Crystal; Case; Method; Remark; d_O–O [Å]; Highest harmonic LVM wavenumber of the defect in a rigid host [1/cm]; Mean Bader atomic charge QB of the specified O atoms [e]
(O₂)_i in amorphous In–Ga–Zn–O (In:Ga:Zn = 3:1:2); charge -2, as a peroxide ion, with O bonded to In at 2.32 Å, In at 2.33 Å, In at 2.45 Å, and O bonded to Ga at 1.99 Å, In at 2.20 Å; DFT-r2SCAN; a learned potential made the glass; 1.472; 874; -0.70
self-trapped holes (a peroxide at charge +2) in amorphous In-Ga-Zn oxide (In:Ga:Zn = 3:2:1); charge +2, as a peroxide ion, with O bonded to In at 2.17 Å, In at 2.18 Å, and O bonded to In at 2.29 Å, In at 2.39 Å, In at 2.50 Å; DFT-r2SCAN; a learned potential made the glass; 1.492; 833; -0.71
an interstitial O2 molecule in amorphous In2O3; charge -2, as a peroxide ion, with O bonded to In at 2.19 Å, In at 2.36 Å, and O bonded to In at 2.19 Å, In at 2.26 Å, In at 2.55 Å; DFT-r2SCAN; "a learned potential made the glass; in a larger cell the conduction band may take its electrons"; 1.465; 904; -0.71
(O₂)_i in amorphous In–Ga–Zn–O (In:Ga:Zn = 3:1:1); defect charge state 0, spin-1 O₂ molecule, neither O metal-bound; DFT-r2SCAN; a learned potential made the glass; 1.210; 1537; -0.07